Calculated properties

* orthorhombic Al1 As2 Ga2 P1 (space group Imm2), (010) plane strained biaxially by -3%: PBEsol (remark: doubtful) low-frequency dielectric constant 13.1
* triclinic ordered Hf0.125Ti0.875O2 (space group P1): HSEsol calculated Eg 3.86 eV